Zr3PtNi2Zn3 (No. 157), neutral nickel-on-zirconium antisite defect (NiZr), supercell of 27 atoms by SOGGA -> density of states within about 0.4 eV of the Fermi level 0.720 states/eV per atom
Ti4V2C3N3 (No. 156), oxygen substituting for nitrogen (O_N) (site 2 of 3), 16.7% O doping by GGA-PBEsol -> density of states within about 0.4 eV of the Fermi level 0.449 states/eV per atom
Ta3TiVC5 (No. 160), hafnium substituting for tantalum (Hf_Ta) (site 3 of 3), 1-in-12 replacement by HSE (remark: doubtful: the cells may differ in a second way, such as a distortion that only some of them made, so their differences needn't come from the stated change) -> density of states within about 0.4 eV of the Fermi level 0.234 states/eV per atom
Hf6Fe5Ni (No. 12), zinc substituting for iron (ZnFe) (site 2 of 3), 1-in-10 replacement by r2SCAN+rVV10 (remark: doubtful: the cells may be in different spin or electronic states, so their differences needn't come from the stated change) -> density of states within about 0.4 eV of the Fermi level 0.617 states/eV per atom, net spin moment of the cell 4.947 μB